Q: What does MACE-MPA-0 (machine-learned potential) give for BeHg2ZnTe4 (R3m, rhombohedral)?
A: The lowest optical phonon at the zone centre (negative if imaginary) is 20.91 cm⁻¹.

Task: estimate the rVV10 result for TiSnSSe3 (P3m1, trigonal) (under 1.5 GPa).
Answer: lowest optical phonon at the zone centre (negative if imaginary) 29.14 cm⁻¹